Calculated properties

crystal & symmetry & case & functional & remark & result \\
\hline
Ti$_{2}$NbN$_{3}$ (001) surface & I4/mmm & 19.2 Å slab & DFT (PBEsol) & - & surface energy 1.58 J/m2 \\
boron subphosphide & R-3m & neutral B-site vacancy (next to 5 B and 1 P), 28-atom cell, P-rich growth conditions & WC & doubtful: it includes the strain energy of another functional's geometry & formation energy 4.63 eV \\
ordered Mo$_{0.5}$W$_{0.5}$S$_{2}$ & C2/m & nanosheet, layer count 3 & PBE+D3(BJ) & - & mean distance to the nearest neighbour 2.403 Å; height between the outermost atoms 15.28 Å; mean spacing of the layers 6.068 Å \\
ZnSiN2 & P3m1 & In substituting for Zn, 1 in 9 & SevenNet-l3i5 (machine-learned potential) & - & substitution energy 1.01 eV \\